| formula | space group | theory | result |
|---|---|---|---|
| MnRu₅Si₄ | P4/mmm | r2SCAN | orbital-resolved DOS at E_F for Mn 3d (eV⁻¹ per Mn atom) 0.43; orbital-resolved DOS at E_F for Ru 4d (eV⁻¹ per Ru atom) 0.32; orbital-resolved DOS at E_F for Si 3p (eV⁻¹ per Si atom) 0.079 |
| Y₂PtSi | Amm2 | r2SCAN | orbital-resolved DOS at E_F for Y 4d (eV⁻¹ per Y atom) 0.52; orbital-resolved DOS at E_F for Pt 5d (eV⁻¹ per Pt atom) 0.19; orbital-resolved DOS at E_F for Si 3p (eV⁻¹ per Si atom) 0.52 |
| Co₂NiZn | P4mm | r2SCAN | orbital-resolved DOS at E_F for Co 3d (eV⁻¹ per Co atom) 0.73; orbital-resolved DOS at E_F for Ni 3d (eV⁻¹ per Ni atom) 0.54; orbital-resolved DOS at E_F for Zn 3d (eV⁻¹ per Zn atom) 0.012 |
| HfNbMn₂ | P4/mmm | r2SCAN | orbital-resolved DOS at E_F for Hf 5d (eV⁻¹ per Hf atom) 0.38; orbital-resolved DOS at E_F for Nb 4d (eV⁻¹ per Nb atom) 0.85; orbital-resolved DOS at E_F for Mn 3d (eV⁻¹ per Mn atom) 0.25 |
| La₂SI₂ | R3̄m | r2SCAN+rVV10 | orbital-resolved DOS at E_F for La 5d (eV⁻¹ per La atom) 0.52; orbital-resolved DOS at E_F for La 4f (eV⁻¹ per La atom) 0.11; orbital-resolved DOS at E_F for S 3p (eV⁻¹ per S atom) 0.018; orbital-resolved DOS at E_F for I 5p (eV⁻¹ per I atom) 0.027 |
| Ti₄Ga₅Sn | P4/m | r2SCAN | orbital-resolved DOS at E_F for Ti 3d (eV⁻¹ per Ti atom) 0.71; orbital-resolved DOS at E_F for Ga 4s (eV⁻¹ per Ga atom) 0.027; orbital-resolved DOS at E_F for Ga 4p (eV⁻¹ per Ga atom) 0.10; orbital-resolved DOS at E_F for Sn 5s (eV⁻¹ per Sn atom) 0.022; orbital-resolved DOS at E_F for Sn 5p (eV⁻¹ per Sn atom) 0.10 |
| AgGa₆Al₂ | P6̄m2 | r2SCAN | orbital-resolved DOS at E_F for Ag 4d (eV⁻¹ per Ag atom) 0.063; orbital-resolved DOS at E_F for Ga 4s (eV⁻¹ per Ga atom) 0.12; orbital-resolved DOS at E_F for Ga 4p (eV⁻¹ per Ga atom) 0.29; orbital-resolved DOS at E_F for Al 3p (eV⁻¹ per Al atom) 0.25 |
| Ni₁₄ZnSn | P4/mmm | r2SCAN | orbital-resolved DOS at E_F for Ni 3d (eV⁻¹ per Ni atom) 1.10; orbital-resolved DOS at E_F for Zn 3d (eV⁻¹ per Zn atom) 0.014; orbital-resolved DOS at E_F for Sn 5s (eV⁻¹ per Sn atom) 0.051; orbital-resolved DOS at E_F for Sn 5p (eV⁻¹ per Sn atom) 0.25 |
| W₄Pt₅Cu | P4/mmm | r2SCAN | orbital-resolved DOS at E_F for W 5d (eV⁻¹ per W atom) 0.73; orbital-resolved DOS at E_F for Pt 5d (eV⁻¹ per Pt atom) 0.44; orbital-resolved DOS at E_F for Cu 3d (eV⁻¹ per Cu atom) 0.12 |
| Y₂GaSi | P2₁/m | r2SCAN | orbital-resolved DOS at E_F for Y 4d (eV⁻¹ per Y atom) 0.55; orbital-resolved DOS at E_F for Ga 4s (eV⁻¹ per Ga atom) 0.008; orbital-resolved DOS at E_F for Ga 4p (eV⁻¹ per Ga atom) 0.17; orbital-resolved DOS at E_F for Si 3p (eV⁻¹ per Si atom) 0.12 |
| Y3MgAg3In2 | Amm2 | r2SCAN | orbital-resolved DOS at E_F for Y 4d (eV⁻¹ per Y atom) 1.06; orbital-resolved DOS at E_F for Ag 4d (eV⁻¹ per Ag atom) 0.051; orbital-resolved DOS at E_F for In 5s (eV⁻¹ per In atom) 0.034; orbital-resolved DOS at E_F for In 5p (eV⁻¹ per In atom) 0.53 |
| La₂NiCu | Amm2 | r2SCAN | orbital-resolved DOS at E_F for La 5d (eV⁻¹ per La atom) 1.27; orbital-resolved DOS at E_F for La 4f (eV⁻¹ per La atom) 0.11; orbital-resolved DOS at E_F for Ni 3d (eV⁻¹ per Ni atom) 0.35; orbital-resolved DOS at E_F for Cu 3d (eV⁻¹ per Cu atom) 0.10 |